Computed values

According to HSE06 on r²SCAN+rVV10 geometries, P-doped wurtzite Al<sub>0.67</sub>Sc<sub>0.33</sub>N (4.17% anion substitution) (zero stress, one Al<sub>32</sub>Sc<sub>16</sub>P<sub>2</sub>N<sub>46</sub> SQS supercell, coherent switching path through the planar layered-hexagonal structure) (remark: not checked against measurements) has a ferroelectric switching barrier of 152.4 meV per formula unit.

At the rev-vdW-DF2 level, an ordered monolayer of the phosphonic acid C11H25O3P (R-PO(OH)2 → RPO3H* + ½ H2, R = undecyl) on clean Ir(111) (molecules packed at 5.24 per nm², 1 to a cell) (remark: not checked against measurements) shows a substrate workfunction (WF) before SAM deposition of 5.79 eV.